Simulation summary

formula; case; functional; remark; result
gas-phase ligand exchange Pt(acac)2 + AlH(CH3)2 → PtH(acac) + Al(acac)(CH3)2; acac: acetylacetonate; ωB97X-D3(BJ); -; "Pt-O distance (reacting bond in the first reactant) 1.99 Å; Pt-O Mayer bond order (reacting bond in the first reactant) 1.21; Hirshfeld charge on the Pt in the first reactant 0.34 e; Al-H distance (reacting bond in the second reactant) 1.59 Å; Al-H Mayer bond order (reacting bond in the second reactant) 0.94; Hirshfeld charge on the Al in the second reactant 0.55 e"
gas-phase reaction ZnCl(dmae) → ZnCl + dmae; dmae: 2-dimethylaminoethoxo; a collision-limit estimate on CCSD(T)//PBE0-D3(BJ); not checked against measurements; "log10 of an upper bound on the high-pressure rate constant in s⁻¹ (200 °C) -30.6; log10 of an upper bound on the high-pressure rate constant in s⁻¹ (300 °C) -21.9; log10 of an upper bound on the high-pressure rate constant in s⁻¹ (400 °C) -15.8"
(111)-oriented silicon with H termination (1 H per surface Si); reaction Si-H* + SiH3(NiPr2) → Si-SiH3* + HNiPr2 (ligand exchange on a hydrogen-ended surface), A_cell = 1.15 nm²; r2SCAN+rVV10; its k-points omit Γ, so the gap may be too wide; "highest occupied level of the slab (before the step, relative to vacuum) -5.05 eV; lowest unoccupied level of the slab (before the step, relative to vacuum) -3.62 eV; highest occupied level of the slab (after the step, with any gaseous product gone, relative to vacuum) -5.05 eV; lowest unoccupied level of the slab (after the step, with any gaseous product gone, relative to vacuum) -3.62 eV"
HfO2/SiO2/strained-Si0.75Ge0.25(001) stack (Si in-plane lattice parameter); "Si atom (bonded to 2 O at 1.62 to 1.65 Å and 2 Si at 2.39 to 2.40 Å; 0.3 Å into the Si0.75Ge0.25 from the Si0.75Ge0.25/SiO2 interface at the channel's lower face) in a stack"; r2SCAN ΔSCF on HSE06 geometries; "atoms' shifts narrowly missed their lab check; one small model of the interface; the alloy is an ordered stand-in; the frozen core made Si's shifts 12% too large in test molecules"; core-level Si 2p binding-energy shift (relative to the mean line inside the Si0.75Ge0.25) 1.87 eV
the aqueous equilibrium [BF3(H2O)] + F⁻ ⇌ [BF4]⁻ + H2O; -; ωB97M-V/C-PCM//B3LYP-D4 with no outer waters; the same calculation in ωB97M-V/SMD missed its lab check; log10 of the binding constant at 25 °C 26.2
substitutional Ni at the Co site 4.1 Å below the Al/Co-terminated CoAl(110) surface; -; rev-vdW-DF2; -; "height of Ni above the clean surface's top atoms -4.13 Å; displacement of Ni from the lattice site 0.01 Å; distance from Ni to the nearest Al 2.47 Å; distance from Ni to the nearest Co 2.82 Å; Bader charge of Ni -1.58 e; largest displacement of a host atom 0.03 Å"
reaction Rh(C2H4)2(acac)* + O* → Rh(C2H4)2* + CH3C(O)2CHC(CH3)O* on Rh(111); acac: acetylacetonate; optB88-vdW//rev-vdW-DF2; this method puts whole depositions too far uphill; reaction energy (each species adsorbed separately) 0.94 eV
2H-MoS2; Mg-on-Mo substitution; HSE06; a further charge may be stable; highest stable charge 0.00 e
amorphous In2O3 (a-In2O3); "In atom (neighbours O at 2.13, 2.13, 2.13, 2.15 and 2.21 Å; nearest metal In at 3.16 Å; 2.47 Å from the defect) at an O vacancy (charge +2; the missing O was bonded to 3 In; nearest metals In at 2.5 Å, In at 2.9 Å, In at 3.2 Å, In at 3.6 Å and In at 3.8 Å)"; LAK on r2SCAN geometries; "such values missed their lab check, which had only other elements; a learned potential made the glass; includes a lasting rearrangement of the glass"; "quadrupole coupling C_Q of ¹¹⁵In 277 MHz; field-gradient asymmetry η 0.34"
clean TiN(100) surface; "reaction Ru(tmm)(CO)3 → Ru(tmm)(CO)2* + CO* (Ru(tmm)(CO)3 = tricarbonyl(trimethylenemethane)ruthenium) at a full inhibitor layer of hexafluoroacetylacetone (enol) (bound by Hhfac → C5HO2F6* + ½ H2; 2.8 per nm²), less one molecule per cell,, 1.78 nm² surface unit cell, gas-phase pressure of 10 Pa"; transition-state theory on rev-vdW-DF2//r2SCAN+rVV10; "not checked against measurements; its electronic state is in doubt; the inhibitors move aside, over an unknown barrier; the product can fall back, so it assumes a further step that takes 1 s; with estimated vibrations"; "log10 of the net rate per site in s⁻¹, ignoring competing reactions (150 °C) -23.8; log10 of the net rate per site in s⁻¹, ignoring competing reactions (250 °C) -21.8; log10 of the net rate per site in s⁻¹, ignoring competing reactions (350 °C) -20.5"
single gas-phase pair of neutral B and Nb atoms; lowest state found, head-on (180° c.m. scattering), c.m. energies; scalar-relativistic CCSD(T); not checked against measurements; "distance of closest approach (at 1 eV) 1.416 Å; distance of closest approach (at 3 eV) 1.350 Å; distance of closest approach (at 10 eV) 1.214 Å; distance of closest approach (at 30 eV) 1.025 Å; distance of closest approach (at 100 eV) 0.793 Å; distance of closest approach (at 300 eV) 0.578 Å"
amorphous phase of In-Ga-Zn-O with 2:1:2 cation stoichiometry; O atom (bonded to 2 In and 2 Zn at 2.01 to 2.28 Å), pristine, quenched model 1; HSE06 on r2SCAN geometries; "such values missed their lab check; a learned potential made the glass"; quadrupole coupling C_Q of ¹⁷O 3.83 MHz